Calculated properties

GAM gives IrPdCuAl (F-43m, No. 216) (-1% uniaxial deformation along [110]) a D(E) averaged from about 0.2 eV below to about 0.2 eV above E_F of 0.377 states/eV per atom, a Fermi-surface average of v_F of 5.346 10⁵ m/s, a ΔE vs. the undeformed cell of 1.068 meV/atom and a uniaxial stress (tension positive) of -2.335 GPa.
GGA-PBEsol predicts that molybdenum trioxide (P63, No. 173) ((10-10) biaxial strain, ε = +1.2%) has an ε_s of 17.3. As measured, unstrained MoO3 (Pnma) has a static permittivity of 35 (298 K).
GGA-PBEsol predicts that HgScAu2Si2 (Amm2, No. 38) has a volume of 17.9 A^3/atom.
GGA-PBEsol gives Nb3AsP2 (P-6m2, No. 187) a D(E) averaged from about 0.2 eV below to about 0.2 eV above E_F of 0.264 states/eV per atom, a Hill shear modulus of 116.5 GPa, a Young's modulus E in the Hill approximation of 290.3 GPa, an elastic tensor component C11 of 268.5 GPa, an elastic tensor component C12 of 111.3 GPa and an elastic tensor component C13 of 152.7 GPa.
r2SCAN meta-GGA predicts that τ-MnAl (P4/mmm) (-1% uniaxial strain along [100]) has a D(E) averaged from about 0.2 eV below to about 0.2 eV above E_F of 0.503 states/eV per atom, a Fermi-surface average of v_F of 5.525 10⁵ m/s, a spin polarisation of the electronic states near the Fermi level of -43.56 %, a largest local spin magnetic moment μ_spin of 2.900 μB, a ΔE vs. the undeformed cell of 0.904 meV/atom and a uniaxial stress (tension positive) of -2.397 GPa. In the lab, unstrained MnAl (τ, P4/mmm) shows an ordered moment of 1.94 μB (for Mn).
GGA-PBEsol gives CsAuMnTe2 (Cmme) (remark: not the ground state) an electron effective mass m* of 1.63 mₑ.
HSE06 hybrid DFT predicts that CaMgBiH (P4/nmm, No. 129) has a computed E_g (direct) of 1.299 eV, a hole effective mass (harmonic mean over directions) of 0.226 mₑ, a Hill shear modulus of 24.11 GPa, a Young's modulus E in the Hill approximation of 59.86 GPa, an elastic tensor component C11 of 83.96 GPa and an elastic tensor component C12 of 17.01 GPa.
PET-OMAD-S (machine-learned potential) predicts that TiSi4C5 (I-4, No. 82) has a K_0 of 199 GPa.
GGA-PBEsol gives Li2SrSnTe4 (I-42m, No. 121) a K_0 of 27 GPa.
DFT-LDA predicts that GeSi5C6 (P-4m2, No. 115) (using the SnSi5C6 cell parameters) has a computed E_g (direct) of 1.382 eV.
HSE06 hybrid DFT gives BeAg2SnSe4 (I-4) a computed bandgap of 1.47 eV.
PET-MAD-S 1.6+D3(BJ) (machine-learned potential) gives CsRbKSb (F-43m, No. 216) a Hill shear modulus of 9.05 GPa, a Young's modulus E in the Hill approximation of 22.50 GPa, an elastic tensor component C11 of 20.94 GPa, an elastic tensor component C12 of 11.39 GPa, an elastic tensor component C44 of 13.88 GPa and a Poisson's ratio (Voigt–Reuss–Hill average) of 0.243.
vdW-DF3-opt1 gives Sc2PBi (P63/mmc, No. 194) (P = 1 GPa) a volume of 21.6 A^3/atom.
HSE06 hybrid DFT predicts that V4InZnC2 (P-6m2, No. 187) has a volume of 12.4 A^3/atom.
HSE06 hybrid DFT predicts that ReRh2 (Cmcm) (at 7.5 GPa) has a lowest optical phonon frequency at Γ (imaginary shown as negative) of 108.9 cm^-1.
GGA-PBEsol predicts that BiCuO2 (P63/mmc, No. 194) has a lowest optical phonon frequency at Γ (imaginary shown as negative) of 16.79 cm^-1.
r²SCAN+D3(BJ) predicts that GaBNP (P3m1, No. 156) (P = 4 GPa) has a volume of 11.6 A^3/atom.
HSE06 hybrid DFT predicts that NiAu2Sn2 (P-6m2, No. 187) has a lowest optical phonon frequency at Γ (imaginary shown as negative) of 32.22 cm^-1.
PET-OMat-S (machine-learned potential) gives Fe3MnCo2 (Cmmm, No. 65) a K_0 of 131 GPa.
MACE-MPA-0 (machine-learned potential) gives SrAlN (P4/nmm, No. 129) (remark: without LO-TO splitting) a highest Γ-point phonon frequency of 706 cm^-1.
MACE-MPA-0 (machine-learned potential) gives ReMn2Ga (Fm-3m, No. 225) a K_0 of 214 GPa.
PBEsol+D3(BJ) predicts that MgAgAuGeS4 (I-4, No. 82) (remark: doubtful: the cell and its end members may not have kept one structure) has a mixing enthalpy with respect to I-4 MgAg2GeS4 and I-4 MgAu2GeS4 of 0.090 meV/atom.
r²SCAN+D3(BJ)+SOC predicts that BaCd2AgZn (I4mm, No. 107) has a volume of 24.9 A^3/atom.
GGA-PBEsol predicts that Cu2PtIn (I4/mmm) (on the lattice of Rh2PtIn) (remark: doubtful) has an ω_p ∥ c of 7.699 eV.